Computed values

With r2SCAN, we obtain for rhombohedral B$_{3}$V [R$\bar{3}$m, no. 166] a calculated electronic band gap of 0.00 eV.